Calculated properties

| compound | system | method | remark | relative energy of the final state (zero: separated neutral dangling bond and NH₃ gas molecule) [eV] |
|---|---|---|---|---|
| Si dangling bond back-bonded to three C atoms near the Al₂O₃/4H-SiC(0001) interface | 0.8 Å into the 4H-SiC from interface 1, the Si face, (0001), of 4H-SiC against Al2O3, total charge 0, reaction: Si• + NH3 → Si-NH2 + H | RPBE | one path at one site in one model; an end point may not be fully relaxed; not checked against measurements | 0.64 |
| near-interface Ga dangling bond with three N back-bonds at HfO₂/GaN(0001) | 0.7 Å into the GaN from interface 1, the Ga face, (0001), of GaN against HfO2, total charge 0, reaction: Ga• + NH3 → Ga-NH2 + H | r²SCAN | one path at one site in one model; the released atom ends up bonded, not free; the products have a lower arrangement; the end differs between HSE06 and r2SCAN; not checked against measurements | 0.76 |
| Si dangling bond with three Si back-bonds in the near-interface region of Si(001) covered by SiO₂, model 3 | 0.8 Å into the Si from interface 2, total charge 0, reaction: Si• + NH3 → Si-NH2 + H | RPBE | one path at one site in one model; the bonds that change differ from those named; the released atom ends up bonded, not free; the products have a lower arrangement; not checked against measurements | 1.21 |